First-principles data

Formula	Space group	Case	Theory	Remark	Result
rhombohedral V$_2$PtGe$_4$	R$\bar{3}$m	same cell size and shape as PtNi$_2$Ge$_4$	HSE06 hybrid DFT	-	mean density of states in a window of roughly ±0.2 eV centred on E$_F$ 0.315 states/eV per atom; spin polarisation of the electronic states near the Fermi level 63.55 %; maximum spin magnetic moment on a single atom 2.038 Bohr magnetons
tetragonal In$_2$AlMnSr	P4/mmm	-	optB86b-vdW+U	not the ground state; doubtful	mean density of states in a window of roughly ±0.2 eV centred on E$_F$ 0.355 states/eV per atom
tetragonal CoIr$_2$Nb	P4/mmm	-	optB86b-vdW+SOC	-	mean density of states in a window of roughly ±0.2 eV centred on E$_F$ 0.524 states/eV per atom
Pd7Au	Fm-3m	-	DFT (PBEsol)	-	mean density of states in a window of roughly ±0.2 eV centred on E$_F$ 1.869 states/eV per atom; polycrystalline shear modulus in the Voigt-Reuss-Hill approximation 48.63 GPa; E$_{Hill}$ 134.9 GPa; c$_{11}$ 230.4 GPa; c$_{12}$ 183.4 GPa; c$_{44}$ 78.80 GPa
tetragonal Ga$_4$CuNi$_2$Pt	P4mm	-	HSE06 hybrid DFT	-	mean density of states in a window of roughly ±0.2 eV centred on E$_F$ 0.263 states/eV per atom; c$_{11}$ 145.1 GPa; c$_{12}$ 154.5 GPa; c$_{13}$ 147.1 GPa; c$_{33}$ 164.4 GPa; c$_{44}$ 61.99 GPa
trigonal Al$_2$Cr$_6$O	P$\bar{3}$m1	-	LAK	-	mean density of states in a window of roughly ±0.2 eV centred on E$_F$ 0.704 states/eV per atom
NiCu2Al4	Cmmm	on the lattice of IrCu2Al4	DFT-LDA	-	mean density of states in a window of roughly ±0.2 eV centred on E$_F$ 0.199 states/eV per atom
hexagonal VMgN$_2$	P6$_3$/mmc	same cell size and shape as MgMoN$_2$	AM05	-	mean density of states in a window of roughly ±0.2 eV centred on E$_F$ 0.427 states/eV per atom; spin polarisation of the electronic states near the Fermi level -35.96 %; maximum spin magnetic moment on a single atom 0.585 Bohr magnetons
MnBi2O6	P-31m	-	r2SCAN+SOC	-	mean density of states in a window of roughly ±0.2 eV centred on E$_F$ 0.329 states/eV per atom; maximum spin magnetic moment on a single atom 2.945 Bohr magnetons; maximum absolute site-resolved orbital moment m$_{orb}$ 0.019 Bohr magnetons
V2Rh3	I4/mmm	on the lattice of V2Pd3	DFT-LDA	-	mean density of states in a window of roughly ±0.2 eV centred on E$_F$ 1.361 states/eV per atom
rhombohedral Pb$_2$RuLiO$_6$	R3	-	HSE06 hybrid DFT	-	mean density of states in a window of roughly ±0.2 eV centred on E$_F$ 0.097 states/eV per atom; spin polarisation of the electronic states near the Fermi level -52.65 %; maximum spin magnetic moment on a single atom 1.757 Bohr magnetons
orthorhombic AlGaTl$_3$Sb$_5$	Imm2	(010) plane strained biaxially by +1.6%	OFR2	-	mean density of states in a window of roughly ±0.2 eV centred on E$_F$ 0.071 states/eV per atom
cubic Al$_4$MgLi	F$\bar{4}$3m	-	HSE12s	doubtful	mean density of states in a window of roughly ±0.2 eV centred on E$_F$ 0.492 states/eV per atom
tetragonal Al$_4$CuIr$_5$	P4/mmm	(001) plane strained biaxially by -0.5%	HSE06 hybrid DFT	-	mean density of states in a window of roughly ±0.2 eV centred on E$_F$ 0.154 states/eV per atom
trigonal Bi$_4$Cd$_5$Sr	P$\bar{3}$m1	ε_[11$\bar{2}$0] = +1%, uniaxial	r2SCAN meta-GGA	-	mean density of states in a window of roughly ±0.2 eV centred on E$_F$ 0.229 states/eV per atom; strain energy 0.215 meV/atom; axial stress under uniaxial loading (tensile positive) 0.301 GPa
NbV3CN3	P3m1	on the lattice of NbMo3CN3	r2SCAN meta-GGA	doubtful: the cells may be in different spin or electronic states, so their differences needn't come from the stated change	mean density of states in a window of roughly ±0.2 eV centred on E$_F$ 0.688 states/eV per atom
cubic In$_4$ScY$_3$	Im$\bar{3}$m	-	DFT-LDA	-	mean density of states in a window of roughly ±0.2 eV centred on E$_F$ 0.550 states/eV per atom
Pt2CuAl	Cmmm	-	DFT-LDA	-	mean density of states in a window of roughly ±0.2 eV centred on E$_F$ 0.286 states/eV per atom; average electron speed at the Fermi level 7.816 10⁵ m/s; total energy with respect to the P4/mmm structure 49.31 meV/atom
monoclinic Nb$_3$Co$_2$Ge$_4$	C2/m	-	r2SCAN meta-GGA	-	mean density of states in a window of roughly ±0.2 eV centred on E$_F$ 0.479 states/eV per atom; spin polarisation of the electronic states near the Fermi level 1.13 %; maximum spin magnetic moment on a single atom 0.789 Bohr magnetons
cubic Co$_2$Ta	Fd$\bar{3}$m	(001) plane strained biaxially by +1.5%	r2SCAN meta-GGA	-	mean density of states in a window of roughly ±0.2 eV centred on E$_F$ 0.805 states/eV per atom; spin polarisation of the electronic states near the Fermi level 21.80 %; maximum spin magnetic moment on a single atom 1.528 Bohr magnetons
rhombohedral Ni$_3$VTi$_2$	R$\bar{3}$m	ε_[1$\bar{1}$00] = -2%, uniaxial	DFT (PBEsol)	-	mean density of states in a window of roughly ±0.2 eV centred on E$_F$ 1.308 states/eV per atom; strain energy 3.976 meV/atom; axial stress under uniaxial loading (tensile positive) -5.203 GPa
Sc4Ni	I4/m	-	DFT (PBEsol)	-	mean density of states in a window of roughly ±0.2 eV centred on E$_F$ 1.251 states/eV per atom
tetragonal YMg$_4$La$_3$	P4/mmm	same cell size and shape as Sr$_3$Mg$_4$Y	DFT (PBEsol)	-	mean density of states in a window of roughly ±0.2 eV centred on E$_F$ 1.232 states/eV per atom; polycrystalline shear modulus in the Voigt-Reuss-Hill approximation 16.91 GPa; E$_{Hill}$ 41.02 GPa; c$_{11}$ 33.31 GPa; c$_{12}$ 19.98 GPa; c$_{13}$ 18.93 GPa
Cd2AlO4	I4/mmm	-	r2SCAN+D4	-	mean density of states in a window of roughly ±0.2 eV centred on E$_F$ 0.903 states/eV per atom
rhombohedral ReB$_3$	R$\bar{3}$m	(0001) plane strained biaxially by +3%	HSE06 hybrid DFT	-	mean density of states in a window of roughly ±0.2 eV centred on E$_F$ 0.256 states/eV per atom
cubic Co$_2$Pt	Fd$\bar{3}$m	uudd state	PBEsol+SOC	-	mean density of states in a window of roughly ±0.2 eV centred on E$_F$ 2.181 states/eV per atom; maximum spin magnetic moment on a single atom 1.184 Bohr magnetons; maximum absolute site-resolved orbital moment m$_{orb}$ 0.019 Bohr magnetons; total energy relative to the calculation initialised with parallel magnetic moments 213.4 meV per Co atom
GaBiSe2Te	P3m1	-0.8% biaxial strain in the (0001) plane	r2SCAN+D3(BJ)	-	mean density of states in a window of roughly ±0.2 eV centred on E$_F$ 0.053 states/eV per atom; strain energy 1.144 meV/atom; avg. in-plane stress (+ = tension) -0.819 GPa
wilkmanite (Ni$_3$Se$_4$)	C2/m	-	r2SCAN meta-GGA	-	mean density of states in a window of roughly ±0.2 eV centred on E$_F$ 0.553 states/eV per atom
tetragonal PdNiPt$_2$Ge$_2$	P$\bar{4}$m2	-	v2-sregTM	-	mean density of states in a window of roughly ±0.2 eV centred on E$_F$ 0.173 states/eV per atom
CaYLi2Pb2	P-3m1	on the lattice of CaYLi2Sn2	DFT-LDA	-	mean density of states in a window of roughly ±0.2 eV centred on E$_F$ 0.467 states/eV per atom
orthorhombic Ni$_3$IrGe$_2$Si$_2$	Amm2	-	HSE06 hybrid DFT	-	mean density of states in a window of roughly ±0.2 eV centred on E$_F$ 0.132 states/eV per atom
Hg3Cu7	C2/m	+3% uniaxial strain along [001]	r2SCAN meta-GGA	-	mean density of states in a window of roughly ±0.2 eV centred on E$_F$ 0.264 states/eV per atom; axial stress under uniaxial loading (tensile positive) 1.512 GPa